Computed values

At the r2SCAN+rVV10 level, the reaction benzotriazole → C6H5N3* (with its ring open) on bare Cu(111) (0.88 nm² cell) shows a transition-state distance of the cleaved N-N bond of 2.13 Å and a lower bound on the imaginary frequency of the transition state of 218 cm⁻¹. According to r2SCAN+rVV10, the reaction benzotriazole → C6H5N3* (with its ring open) on pristine TiN(100) (1.16 nm² cell) has a transition-state distance of the cleaved N-N bond of 1.89 Å, a lower bound on the imaginary frequency of the transition state of 385 cm⁻¹ and a ZPE contribution to the energy of the transition state measured from the separated reactants of -0.08 eV.